DFT results

Calculations on CaTi3(BO3)4 in #5 with r2SCAN+U yield a mean Bader effective charge Q_B of Ca of 1.66 e, a mean Bader effective charge Q_B of Ti of 2.25 e, a mean Bader effective charge Q_B of B of 2.43 e and a mean Bader effective charge Q_B of O of -1.51 e.
Calculations on Mn5As4 in #36 with r²SCAN yield a mean Bader effective charge Q_B of Mn of 0.86 e and a mean Bader effective charge Q_B of As of -1.08 e.
With r2SCAN+U, we obtain for KPuO3 in #221 a mean Bader effective charge Q_B of K of 0.85 e, a mean Bader effective charge Q_B of Pu of 2.64 e and a mean Bader effective charge Q_B of O of -1.16 e.
Calculations on CaScIn2 in P4/mmm with r²SCAN yield a mean Bader effective charge Q_B of Ca of 1.26 e, a mean Bader effective charge Q_B of Sc of 1.31 e and a mean Bader effective charge Q_B of In of -1.29 e.
Calculations on Cr5FeRh6 in Immm with r²SCAN yield a mean Bader effective charge Q_B of Cr of 0.82 e, a mean Bader effective charge Q_B of Fe of 0.52 e and a mean Bader effective charge Q_B of Rh of -0.77 e.
With r²SCAN, we obtain for ordered Hf0.8Ti0.2Ru in #123 a mean Bader effective charge Q_B of Hf of 1.57 e, a mean Bader effective charge Q_B of Ti of 1.46 e and a mean Bader effective charge Q_B of Ru of -1.55 e.
Calculations on Pd6PtAg in #225 with r²SCAN yield a mean Bader effective charge Q_B of Pd of 0.01 e, a mean Bader effective charge Q_B of Pt of -0.25 e and a mean Bader effective charge Q_B of Ag of 0.18 e.
With r2SCAN+rVV10, we obtain for C12H44Cl6N6O4 in P-1 a mean Bader effective charge Q_B of C of 0.27 e, a mean Bader effective charge Q_B of H of 0.30 e, a mean Bader effective charge Q_B of O of -1.25 e, a mean Bader effective charge Q_B of N of -1.12 e and a mean Bader effective charge Q_B of Cl of -0.76 e.
With r²SCAN, we obtain for La3Ni4Al2 in #12 a mean Bader effective charge Q_B of La of 1.23 e, a mean Bader effective charge Q_B of Ni of -1.36 e and a mean Bader effective charge Q_B of Al of 0.88 e.
With r²SCAN, we obtain for K5IO6 in #12 a mean Bader effective charge Q_B of K of 0.83 e, a mean Bader effective charge Q_B of I of 3.52 e and a mean Bader effective charge Q_B of O of -1.28 e.
With r2SCAN+rVV10, we obtain for C6H5Cl2N in #14 a mean Bader effective charge Q_B of C of 0.11 e, a mean Bader effective charge Q_B of H of 0.22 e, a mean Bader effective charge Q_B of N of -1.24 e and a mean Bader effective charge Q_B of Cl of -0.27 e.
With r2SCAN+rVV10, we obtain for La6AlTe5 in #12 a mean Bader effective charge Q_B of La of 1.47 e, a mean Bader effective charge Q_B of Al of -1.75 e and a mean Bader effective charge Q_B of Te of -1.41 e.